First-principles data

## Pb1 Pu2 Te6 Tl3 in No. 12
r²SCAN+rVV10 results
dNN(Pu–Te): 3.10 angstrom
dNN(Pb–Te): 3.23 angstrom
dNN(Tl–Te): 3.36 angstrom

## In1 N1 Zr2 in No. 63
r2SCAN results
ρλ along the worst axis: 26.4 ×10⁻¹⁶ Ω m²

## CaAu2Zn2Ga in P-3m1
r2SCAN results
wavelength of the reflectance dip: 420 nm
R at the reflectance dip: 69 %

## Na2 Np1 O6 Pd1 in No. 148
r2SCAN results
in-plane electron effective mass m*ab: 7.3 m0
me* along c: 3.3 m0